GW (G0W0 from PBEsol) gives MgBe2N2 in P-3m1 (P = 4.5 GPa) a computed smallest direct gap of 7.107 eV.
Experiment gives C (diamond, Fd-3m) at ambient pressure a smallest direct gap of 7.02 eV (single crystal, 295 K, type IIb, optical). WC predicts that C (carbon) in Fd-3m (P = 16 GPa) has a computed smallest direct gap of 5.735 eV.